DFT results

| Formula | System | Method | Remark | Oxygen-17 quadrupolar coupling C_Q [MHz] | ηQ |
|---|---|---|---|---|---|
| a-InGaZnO4 (cooling rate 270 K/ps) | O atom (bonded to 1 In, 1 Ga and 2 Zn; 3.57 Å from the defect) at interstitial H (charge -1; as a hydroxyl; nearest metals Ga at 2.3 Å, Ga at 2.3 Å, Zn at 2.4 Å, Zn at 2.5 Å and In at 3.2 Å) | r²SCAN | such values missed their lab check; a learned potential made the glass; metals trap two of the electrons, and in HSE06 such forms are almost never as stable as charge +1; includes a lasting rearrangement of the glass | 1.59 | 0.83 |